crystal & theory & remark & result \\
\hline
Cmcm Hf3AlN(010) on Fm-3m CaO(100) & r2SCAN+rVV10 with HSE06 band edges & this method failed a lab check: a barrier's change between two metals on one substrate & electron barrier 0.627 eV; hole barrier 4.69 eV \\
LaPt$_{2}$(110) (Fd$\bar{3}$m) on a zinc aluminate (110) (Fd$\bar{3}$m) substrate & r2SCAN+rVV10 with HSE06 band edges & this method failed a lab check: a barrier's change between two metals on one substrate & electron barrier 2.12 eV; hole barrier 3.92 eV \\
Pm-3m Ti3AlN(110) on Fd-3m Gd2Sn2O7(110) & r2SCAN+rVV10 with HSE06 band edges & this method failed a lab check: a barrier's change between two metals on one substrate; 4f levels left out & electron barrier 1.72 eV; hole barrier 2.83 eV \\
rhodium(001) in contact with hafnium germanate (001) (scheelite structure) & r2SCAN+rVV10 with HSE06 band edges & - & electron barrier 2.29 eV \\
holmium(10$\bar{1}$0) (P6$_{3}$/mmc) on a potassium fluoride (100) (Fm$\bar{3}$m) substrate & r2SCAN+rVV10 with HSE06 band edges & this method failed a lab check: a barrier's change between two metals on one substrate; 4f levels left out & electron barrier 0.720 eV; hole barrier 7.68 eV \\
Ti$_{5}$Al$_{2}$C$_{3}$(0001) (R$\bar{3}$m) on a 4H silicon carbide (0001)B substrate, coincidence cell 2 & r2SCAN+rVV10 with HSE06 band edges & this method failed a lab check: a barrier's change between two metals on one substrate & electron barrier 0.699 eV; hole barrier 2.44 eV \\
niobium(110) in contact with magnesium fluoride (110) (rutile structure) & r2SCAN+rVV10 with HSE06 band edges & - & electron barrier 2.50 eV \\
potassium/gallium phosphide (100) interface & r2SCAN with HSE06 band edges & this method failed a lab check: a barrier's change between two contacts on one III–V crystal; this method failed a lab check: a barrier's change between two nitrides or other such compounds on Si or Ge & electron barrier 0.729 eV; hole barrier 1.51 eV \\